Simulation summary

SevenNet-0 (machine-learned potential) predicts that paraelectric lithium niobate ((0001) biaxial strain, ε = +0.5%) has an energy difference ΔE with respect to the unstrained lattice of 0.393 meV per atom and a direction-averaged in-plane stress σ<sub>ip</sub> (positive for tension) of 1.121 GPa.

PBEsol predicts that Ca<sub>2</sub>In<sub>2</sub>O<sub>5</sub> (space group Pmm2) (remark: without LO-TO splitting) has a highest optical phonon frequency at Γ of 712 1/cm.

LDA (VWN) predicts that ZnGeN2 (space group P-6m2) (on the lattice of ZnSiN2) has a density of states within about 0.2 eV of the Fermi energy of 0.276 states/eV per atom and an average v<sub>F</sub> of 4.387 10⁵ m/s.

PBE predicts that Ag<sub>5</sub>CuSn<sub>2</sub> (space group Pmm2) has a distance from Cu to its farthest first-shell neighbor of 3.040 Å.

PBE predicts that Nd<sub>3</sub>CoB<sub>4</sub> (space group Immm) has a heat of formation of -0.01 eV/atom.

PBE gives RuZr<sub>2</sub>N<sub>3</sub> (space group P-3m1) a heat of formation of -1.03 eV/atom.

r²SCAN+D3(BJ) gives CdAlS2Cl (space group P2/m) (at 4.5 GPa) an electron band mass of 0.33 m₀.

r2SCAN gives CoCu (space group Cmmm) (remark: doubtful: it includes the strain energy of another functional's geometry) a heat of formation of 0.15 eV/atom.

MACE-MPA-0+D3(BJ) (machine-learned potential) predicts that BaAl<sub>2</sub>TiO<sub>6</sub> (space group R32) has a heat of formation of -2.87 eV/atom.

LDA predicts that CdMgSSe (space group P3m1) ((11-20) biaxial strain, ε = +1.5%) has a cell volume per atom of 25.5 Å³/atom.

PET-MAD-S 1.6 (machine-learned potential) predicts that Sc<sub>3</sub>B<sub>5</sub>As<sub>8</sub> (space group Pm) has a heat of formation of -0.25 eV/atom.

PBE+U gives Ba<sub>3</sub>MnNbO<sub>7</sub> (space group Aea2) a net magnetic moment μ of 0.33 μ_B/atom.